We ran r2SCAN on r2SCAN+rVV10 geometries on a surface Hf atom (bonded to 4 O and 4 F; 2.4 Å below the adsorbate-free surface's top heavy atom; one of 3 alike) beside intact adsorbed Ta(NMe2)5 on fluorinated m-HfO2(-111) slab with 18.3 F atoms per nm² of surface (adsorbed at a surface density of 0.76 × 10¹⁴ per cm²) (remark: the surface is metastable, as it has a lower form; a bond of the surface opens; less sure, as electrons probably drifted into a level that the hole pulls down) and found that its Hf Bader charge (core-hole state, incl. hole charge) is 2.86 e.